CsGeTaS₅ [P-1, no. 2] / HSE / computed bandgap energy 1.71 eV [lab value: CsGeTaS5 (triclinic): band gap 1.99 eV]
K₂Mn₃F₈(010) surface [Cmmm, no. 65] / r2SCAN+U / surface energy γ 0.38 J/m^2
Ga4TiO8 [C2/m], interstitial Cl / the study of a defect (r2SCAN, against HSE06's band edges) / defect formation energy E_f (E_F at midgap, most favorable chemical potentials) 3.03 eV / Cl_i formation energy (E_F at midgap, elemental Cl reference) 1.83 eV
Ti₃NbC₄ [Cmmm, no. 65] / r²SCAN / ρ_calc 5.66 g/cm3 / signed distance to the hull of all other phases (positive above) 1 meV atom⁻¹ / cohesive energy (E_coh) 7.28 eV per atom / DOS(E_F) 0.22 per eV per atom
Pu6ZrO12 [R-3] / r²SCAN / E_form -3.57 eV per atom
NiPtO2 [R-3m] / r2SCAN+U / largest atom-resolved magnetic moment 1.39 μ_B / magnetization 0.28 T / absolute spin polarisation at the Fermi level 79 % / min(E_non-FM) − E_FM 57 meV per magnetic atom
In2TeS4 [Pmma] / r²SCAN / E_form -0.33 eV per atom
Sn₃TeS₂ [P-3m1, no. 164] / vdW-DF3-opt2 / E_form -0.41 eV per atom
TiNb₄C₄ [C2/m, no. 12] / r²SCAN / E_form -0.75 eV per atom
LaLuO₂ [R-3m, no. 166] / r2SCAN+rVV10 / mean atomic volume 14.8 A^3/atom
Tl₂Hg₃Se₄ [C2/c, no. 15] / r2SCAN+rVV10 / ρ_calc 8.76 g/cm3 / signed distance to the hull of all other phases (positive above) -24 meV atom⁻¹ / cohesive energy (E_coh) 2.29 eV per atom
Ge₁₂Si₅₂C [Cmm2, no. 35], NSP calculation / r²SCAN / mean atomic volume 20.4 A^3/atom
CaMg₂N₂ (calcium magnesium nitride) [P-3m1, no. 164], neutral v_{Ca} / r²SCAN / total magnetic moment change ΔM upon vacancy formation 1.22 μ_B
AgMg₂GaS₄(110) surface [Pmn2₁, no. 31] / r2SCAN+rVV10 / surface energy γ 0.60 J/m^2
LaMg₂Pd(112) surface [Cmcm, no. 63] / r²SCAN / surface energy γ 0.97 J/m^2
Y₃Ni₂In₃ [P-62m, no. 189] / r²SCAN / mean atomic volume 22.0 A^3/atom
gamma-diindium triselenide / r2SCANh / magnetic moment 0.00 μB per atom
K₂FeF₆ [I4/mmm, no. 139] / r2SCAN+U / E_form -2.65 eV per atom
V3MoO4(AsO4)4 [P2] / r2SCAN+rVV10 / E_form -1.86 eV per atom
BaLaO(102) surface [P4/nmm, no. 129] / r²SCAN / surface energy γ 0.43 J/m^2
hexagonal antiperovskite Ba3SbN [P63/mmc], start: r²SCAN / G0W0@r2SCAN / smallest direct quasiparticle gap from G0W0 on top of r2SCAN 1.58 eV / direct QP gap minus fundamental QP gap (G_0W_0 from r2SCAN) 0.00 eV
MnN (manganese mononitride) [F-43m, no. 216], (110) surface plane / r²SCAN / work function 4.51 eV
CdHf₂N₃(001) surface [Pnma, no. 62] / r²SCAN / surface energy γ 0.83 J/m^2
SrS₂ (strontium disulfide) [I4/mcm, no. 140] / a search for surface states (r2SCAN+rVV10) (remark: may differ on a face or cut of like energy) / computed in-gap extent of unoccupied surface states below the bulk CBM 0.00 eV / computed extension of filled surface states into the gap from the valence band edge 0.00 eV / computed part of the energy gap E_g taken up by surface states 0.00 eV